| compound | space group | theory | result |
|---|---|---|---|
| Eu$_3$Ni$_4$Ga$_4$ | I$\bar{4}$3m | r2SCAN meta-GGA | average partial charge on europium by Bader partitioning 1.24 e; average partial charge on nickel by Bader partitioning -0.56 e; average partial charge on gallium by Bader partitioning -0.37 e |
| Ti3P2S8 | P-3m1 | r²SCAN+rVV10 | average partial charge on titanium by Bader partitioning 1.75 e; average partial charge on phosphorus by Bader partitioning 0.89 e; average partial charge on sulfur by Bader partitioning -0.88 e |
| AuRhS$_2$ | P2/c | r2SCAN meta-GGA | average partial charge on gold by Bader partitioning 0.18 e; average partial charge on rhodium by Bader partitioning 0.63 e; average partial charge on sulfur by Bader partitioning -0.40 e |
| Y4PtGa12 | Im-3m | r2SCAN meta-GGA | average partial charge on yttrium by Bader partitioning 1.56 e; average partial charge on platinum by Bader partitioning -1.30 e; average partial charge on gallium by Bader partitioning -0.41 e |
| ScTi$_5$Ga$_3$ | P6$_3$/mcm | r2SCAN meta-GGA | average partial charge on scandium by Bader partitioning 1.25 e; average partial charge on titanium by Bader partitioning 0.82 e; average partial charge on gallium by Bader partitioning -1.78 e |
| K$_3$WCl$_2$F$_6$ | P$\bar{3}$m1 | r²SCAN+U | average partial charge on potassium by Bader partitioning 0.88 e; average partial charge on tungsten by Bader partitioning 3.19 e; average partial charge on chlorine by Bader partitioning -0.83 e; average partial charge on fluorine by Bader partitioning -0.70 e |
| TaNbB$_4$ | Immm | r2SCAN meta-GGA | average partial charge on tantalum by Bader partitioning 1.55 e; average partial charge on niobium by Bader partitioning 1.39 e; average partial charge on boron by Bader partitioning -0.74 e |
| BaY$_2$Rh$_9$ | R$\bar{3}$m | r2SCAN meta-GGA | average partial charge on barium by Bader partitioning 1.16 e; average partial charge on yttrium by Bader partitioning 1.73 e; average partial charge on rhodium by Bader partitioning -0.51 e |
| Bi$_2$Cu$_3$O$_8$ | P2$_1$/c | r²SCAN+U | average partial charge on bismuth by Bader partitioning 2.18 e; average partial charge on copper by Bader partitioning 1.26 e; average partial charge on oxygen by Bader partitioning -1.02 e |
| NbIrIn | P$\bar{6}$2m | r2SCAN meta-GGA | average partial charge on niobium by Bader partitioning 1.12 e; average partial charge on iridium by Bader partitioning -1.38 e; average partial charge on indium by Bader partitioning 0.25 e |
| K$_3$NpV$_2$Se$_6$ | C2/m | r²SCAN+rVV10 | average partial charge on potassium by Bader partitioning 0.78 e; average partial charge on neptunium by Bader partitioning 1.86 e; average partial charge on vanadium by Bader partitioning 1.37 e; average partial charge on selenium by Bader partitioning -1.16 e |
| Y$_{11}$Mg$_9$Cu$_4$ | Cmmm | r2SCAN meta-GGA | average partial charge on yttrium by Bader partitioning 1.17 e; average partial charge on copper by Bader partitioning -2.59 e |
| LaNiSi | I4$_1$md | r2SCAN meta-GGA | average partial charge on lanthanum by Bader partitioning 1.50 e; average partial charge on nickel by Bader partitioning -0.72 e; average partial charge on silicon by Bader partitioning -0.77 e |
| MgCdSn$_2$P$_4$ | I$\bar{4}$ | r²SCAN+rVV10 | average partial charge on magnesium by Bader partitioning 1.62 e; average partial charge on cadmium by Bader partitioning 0.63 e; average partial charge on tin by Bader partitioning 1.06 e; average partial charge on phosphorus by Bader partitioning -1.09 e |
| barium hydride | Pnma | r2SCAN meta-GGA | average partial charge on barium by Bader partitioning 1.43 e; average partial charge on hydrogen by Bader partitioning -0.72 e |
| Cs$_2$TaBr$_2$Cl$_4$ | I4/mmm | r²SCAN+rVV10 | average partial charge on cesium by Bader partitioning 0.87 e; average partial charge on tantalum by Bader partitioning 2.22 e; average partial charge on bromine by Bader partitioning -0.63 e; average partial charge on chlorine by Bader partitioning -0.67 e |